Sb_Ga in free-standing monolayer GaS | HSE06 (remark: such values missed their lab check) | (2+/+) level relative to the valence band maximum: 0.46 eV | (2+/+) level's depth below the conduction band minimum: 2.78 eV | vacuum-aligned ε(+2/+1): -6.32 eV | (+/0) level relative to the valence band maximum: 1.00 eV | (+/0) level's depth below the conduction band minimum: 2.24 eV | vacuum-aligned ε(+1/0): -5.77 eV
diamond cubic Si in Fd-3m, rhodium in an interstitial position, net spin moment: 1 μB for charge 0, 0 μB for charge -1 | r²SCAN (remark: this method missed its lab check) | (0/-) level relative to the valence band maximum: 0.34 eV | (0/-) level's depth below the conduction band minimum: 0.43 eV
monoclinic HfZrO₄ in Pc, hafnium-site gallium, net spin moment: 1 μB for charge -2, 0 μB for charge -3 | HSE06 (remark: one charge is never the lowest (negative U); the same atoms are lower as another defect) | (2-/3-) level relative to the valence band maximum: 5.18 eV | (2-/3-) level's depth below the conduction band minimum: 0.43 eV
cubic ZnSe, tantalum in an interstitial position | r²SCAN with HSE06 band edges (remark: a lower state may be missing; spin-orbit coupling matters here, and is left out; less sure for a partly filled d or f shell; the host's gap may be too narrow) | (2+/+) level relative to the valence band maximum: 1.93 eV | (2+/+) level's depth below the conduction band minimum: 0.49 eV
Ga on Te's site in free-standing monolayer GaTe | r²SCAN+rVV10 with spin–orbit coupling (remark: such values missed their lab check) | (0/-) level relative to the valence band maximum: 0.79 eV | (0/-) level's depth below the conduction band minimum: 0.93 eV | vacuum-aligned ε(0/-1): -4.62 eV
B-site Ta substitutional in a freestanding hexagonal BN sheet | HSE06 (remark: such values missed their lab check) | (2+/+) level relative to the valence band maximum: -1.35 eV | vacuum-aligned ε(+2/+1): -7.92 eV | (+/0) level relative to the valence band maximum: 2.39 eV | vacuum-aligned ε(+1/0): -4.17 eV | (0/-) level relative to the valence band maximum: 5.08 eV | vacuum-aligned ε(0/-1): -1.49 eV
β-Si3N4 in P63/m, Cd on Si's site, net spin 1 μB at charge +1 and 2 μB at charge 0 | r²SCAN (remark: the spin is unsure; one charge would lose its carrier to a band; this method missed its lab check) | (+/0) level relative to the valence band maximum: -0.66 eV | (+/0) level's depth below the conduction band minimum: 5.65 eV
monoclinic InGaZnO₄ in P2/m, hydrogen–oxygen complex (Hᵢ–Oᵢ), cation-ordered cell, M = 1 μB at charge +2, M = 0 μB at charge +1, metastable structure in charge state +1 | r²SCAN (remark: the pair isn't bound at some charges; one charge would lose its carrier to a band; this method missed its lab check) | (2+/+) level relative to the valence band maximum: -0.39 eV | (2+/+) level's depth below the conduction band minimum: 2.18 eV
Al7BN8 in Cm, C on B's site, an ordered alloy | G0W0@r²SCAN + r²SCAN relaxation energies (remark: the host's gap may be too narrow; not converged with the cell's size; not checked against measurements) | (+/0) level relative to the valence band maximum: 3.48 eV | (0/-) level relative to the valence band maximum: 4.24 eV
N on O's site in amorphous In-Ga-Zn oxide (In:Ga:Zn = 3:1:1), at an O site originally bonded to Zn at 1.91 Å, In at 2.02 Å, In at 2.03 Å | r²SCAN (remark: a learned potential made the glass; not checked against measurements, and a related check on crystals missed; one site in one model) | (+/-) level relative to the valence band maximum: 0.91 eV
orthorhombic YF₃ in Pnma, yttrium-site tin | DD-RSH-CAM (remark: the carriers may be the host's own; a charge may not be stable; the host's gap may be too wide; this method missed its lab check) | (-/2-) level relative to the valence band maximum: 11.36 eV | (-/2-) level's depth below the conduction band minimum: 2.20 eV | (2-/3-) level relative to the valence band maximum: 11.92 eV | (2-/3-) level's depth below the conduction band minimum: 1.65 eV
isolated Ni adatom on an unsupported 1T-SnSe₂ monolayer | r²SCAN+rVV10 (remark: such values missed their lab check) | (2+/+) level relative to the valence band maximum: -0.57 eV | (2+/+) level's depth below the conduction band minimum: 1.67 eV | vacuum-aligned ε(+2/+1): -6.91 eV | (+/0) level relative to the valence band maximum: 0.43 eV | (+/0) level's depth below the conduction band minimum: 0.67 eV | vacuum-aligned ε(+1/0): -5.90 eV
Re on W's site beside O on Se's site in free-standing monolayer 2H-WSe2 | dielectric-dependent range-separated hybrid r²SCAN (remark: such values missed their lab check) | (+/0) level relative to the valence band maximum: 1.34 eV | (+/0) level's depth below the conduction band minimum: 1.23 eV | vacuum-aligned ε(+1/0): -4.42 eV | (0/-) level relative to the valence band maximum: 2.27 eV | (0/-) level's depth below the conduction band minimum: 0.31 eV | vacuum-aligned ε(0/-1): -3.50 eV
wurtzite BeO in P63mc, interstitial Si | HSE06 (remark: a lower state may be missing; not converged with the cell's size; the host's gap may be too narrow; this method missed its lab check) | (2-/4-) level relative to the valence band maximum: 7.38 eV | (2-/4-) level's depth below the conduction band minimum: 2.19 eV
O₂_Te defect in free-standing single-layer 2H-MoTe₂ | HSE06 (remark: the defect holds the carrier little better than the perfect sheet does; such values missed their lab check) | (-/2-) level relative to the valence band maximum: 1.90 eV | (-/2-) level's depth below the conduction band minimum: -0.33 eV | vacuum-aligned ε(-1/-2): -3.32 eV
sinoite (Si₂ON₂), silicon-site lithium | HSE06 (remark: the host's gap may be too narrow) | (2-/3-) level relative to the valence band maximum: 2.89 eV | (2-/3-) level's depth below the conduction band minimum: 3.71 eV
rutile (TiO₂), titanium-site chromium | G0W0@r²SCAN + r²SCAN relaxation energies (remark: less sure for a partly filled d or f shell; the host's gap is unsure; not converged with the cell's size; not checked against measurements) | (2+/+) level relative to the valence band maximum: 0.58 eV
4H-SiC, silicon-site iridium, most stable geometry for each charge state | r²SCAN (remark: its two charges lie on unlike sites or axes; not checked against measurements) | (+/0) level relative to the valence band maximum: 1.41 eV | rate of change with pressure of E_T − E_V for the (+1/0) level: 2 meV/GPa | pressure coefficient of E_C − ε(+1/0): 0 meV/GPa
zinc-blende GeSi, germanium-site boron | DD-RSH-CAM + a hydrogenic model with r²SCAN's band mass (remark: this method missed its lab check) | (0/-) level relative to the valence band maximum: 0.03 eV | (0/-) level's depth below the conduction band minimum: 0.98 eV
2H-MoS2 in P63/mmc, interstitial Co | r²SCAN+rVV10 with HSE06 band edges (remark: a lower state may be missing; less sure for a partly filled d or f shell) | (+/0) level relative to the valence band maximum: 0.61 eV | (+/0) level's depth below the conduction band minimum: 0.87 eV | (0/-) level relative to the valence band maximum: 0.87 eV | (0/-) level's depth below the conduction band minimum: 0.61 eV
C-type Y₂O₃, oxygen-site carbon | HSE06 (remark: the host's gap may be too narrow) | (-/2-) level relative to the valence band maximum: 4.13 eV | (-/2-) level's depth below the conduction band minimum: 1.52 eV
zircon-type HfSiO₄, hafnium–oxygen divacancy (Va_{Hf}–Va_{O}), most stable geometry for each charge state | r²SCAN (remark: not checked against measurements) | (2-/3-) level relative to the valence band maximum: 3.76 eV | rate of change with pressure of E_T − E_V for the (-2/-3) level: -4 meV/GPa | pressure coefficient of E_C − ε(-2/-3): 29 meV/GPa
monoclinic As₂Te₃, carbon in an interstitial position | HSE06 (remark: a lower state may be missing; spin-orbit coupling matters here, and is left out; this method missed its lab check) | (+/0) level relative to the valence band maximum: 0.49 eV | (+/0) level's depth below the conduction band minimum: 0.27 eV
bixbyite In2O3 in Ia-3, Rh on In's site, on the 8a site with 6 O neighbours at a mean 2.18 Å | r²SCAN with HSE06 band edges (remark: less sure for a partly filled d or f shell; the carriers may be the host's own; a charge may not be stable; the host's gap may be too narrow) | (3+/2+) level relative to the valence band maximum: 0.32 eV | (3+/2+) level's depth below the conduction band minimum: 2.29 eV